Computed values

Task: estimate the PET-OMat-S (machine-learned potential) result for ZrMnGeC (P-6m2).
Answer: formation enthalpy -0.41 eV per atom

Q: What does rev-vdW-DF2 give for rocksalt zirconium monocarbide?
A: The ν (Hill average) is 0.210, the longitudinal sound speed in the polycrystalline material is 8.318 km s⁻¹, the aggregate shear-wave velocity V$_S$ is 5.039 km s⁻¹ and the elastic-constant Debye temperature T$_D$ is 707.2 K.
Experiment gives ZrC (Fm-3m) a Poisson's ratio of 0.19 (298 K), a longitudinal speed of sound of 8.24 km/s (298 K) and a Debye temperature of 617 K (NaCl type, 298 K, diffraction, X-ray Debye-Waller factors).

Q: What does HSE12 give for Cr4BC (P4/nbm) (1 + 1 superlattice)?
A: The V/N is 8.7 Å^3/atom.

Task: estimate the MACE-MPA-0 (machine-learned potential) result for NpAl2 (P6/mmm).
Answer: V/N 18.6 Å^3/atom

Q: What does SCAN+rVV10 give for V2RuPt (Pmmm) (4 + 4 superlattice)?
A: The D(E) averaged from about 0.4 eV below to about 0.4 eV above E$_F$ is 1.020 states/eV per atom.

Task: estimate the vdW-DF3-opt2 result for Ti$_2$ON (P$\bar{6}$2m, no. 189) (SL with (m, n) = (1, 1)).
Answer: D(E) averaged from about 0.4 eV below to about 0.4 eV above E$_F$ 0.556 states/eV per atom

Task: estimate the PBEsol result for BeAlGaTe4 (I-4) (1 + 1 superlattice).
Answer: formation enthalpy -0.34 eV per atom

Task: estimate the MACE-MPA-0 (machine-learned potential) result for ZrNbFe (Pmmn) (2 + 2 superlattice).
Answer: formation enthalpy -0.03 eV per atom

Task: estimate the r2SCAN result for Ni$_6$SnSb (P$\bar{6}$m2, no. 187) (SL with (m, n) = (1, 1)).
Answer: D(E) averaged from about 0.4 eV below to about 0.4 eV above E$_F$ 0.742 states/eV per atom

Task: estimate the PBEsol result for Cs2LaScCd2S6 (Amm2) (2 + 2 superlattice).
Answer: formation enthalpy -1.41 eV per atom

Task: estimate the r2SCAN result for PtSiGe (P4/nmm) (1 + 1 superlattice).
Answer: formation enthalpy -0.37 eV per atom

Task: estimate the r2SCAN result for BaSrNi2Zn2Si2Ge2 (P2) (2 + 2 superlattice).
Answer: V/N 18.8 Å^3/atom

Q: What does r2SCAN give for YCoFeSiGe (P$\bar{4}$m2, no. 115) (SL with (m, n) = (1, 1))?
A: The D(E) averaged from about 0.4 eV below to about 0.4 eV above E$_F$ is 0.530 states/eV per atom.

Q: What does SCAN+rVV10 give for TaMnO$_2$F$_4$ (P4/mmm, no. 123) (SL with (m, n) = (2, 2)) (remark: not the ground state)?
A: The magnetic moment per atom is 0.46 μ_B/atom.

Task: estimate the LDA result for Li2TaNbFe2Sn2 (P-4m2) (1 + 1 superlattice).
Answer: calculated E$_{gap}$ 0.67 eV

Q: What does HSE06 give for Sr$_2$SbBr (R$\bar{3}$m, no. 166)?
A: The formation enthalpy is -1.63 eV per atom.

Q: What does r2SCAN+D3(BJ) give for ZrPtSSe3 (Cm)?
A: The formation enthalpy is -1.00 eV per atom.

Task: estimate the r2SCAN result for Tb$_2$CuInC (P4/mmm, no. 123).
Answer: D(E) averaged from about 0.4 eV below to about 0.4 eV above E$_F$ 0.824 states/eV per atom, degree of spin polarisation around E$_F$ -24.40 % and max. atomic spin moment m$_s$ 5.944 μB

Q: What does optPBE-vdW give for vanadium digermanide (VGe$_2$) (I4/mmm, no. 139)?
A: The V/N is 15.1 Å^3/atom.

Q: What does PBEsol give for MnRu$_2$Sb (P4/mmm, no. 123)?
A: The a-axis length is 4.297 Å, the c is 3.187 Å, the density is 10.69 g cm⁻³, the average nearest-neighbour interatomic distance is 2.675 Å and the average bond length from Mn to its 8 closest atoms is 2.675 Å.

Q: What does LDA give for PdAu (Fd$\bar{3}$m, no. 227) (SL with (m, n) = (2, 2))?
A: The D(E) averaged from about 0.4 eV below to about 0.4 eV above E$_F$ is 0.753 states/eV per atom.

Q: What does EAM (force field) give for FePdNi$_4$ (P$\bar{3}$m1, no. 164) (SL with (m, n) = (1, 1))?
A: The compression modulus is 152 GPa.

Q: What does PBEsol give for NbCu$_2$ (Fd$\bar{3}$m, no. 227)?
A: The a-axis length is 6.842 Å, the density is 9.126 g cm⁻³, the average nearest-neighbour interatomic distance is 2.558 Å and the average bond length from Cu to its 6 closest atoms is 2.419 Å.

Task: estimate the r2SCAN result for PdPtAuZn (P4/mmm) (1 + 1 superlattice).
Answer: D(E) averaged from about 0.4 eV below to about 0.4 eV above E$_F$ 0.602 states/eV per atom